Simulation summary

compound & space group & theory & result \\
\hline
Ag2AuAsTe4 & P2/m & r²SCAN+rVV10 & absorption of a small sphere in water (400 to 700 nm) 12 μm²/μm³; absorption of a small sphere in water (700 to 1350 nm) 2.6 μm²/μm³ \\
ZnAg$_2$SbS$_4$ & I$\bar{4}$ & DFT-r2SCAN & field gradient's asymmetry (S) 0.37; quadrupole coupling size (S) 17.7 MHz; highest NQR line (S) 9.03 MHz \\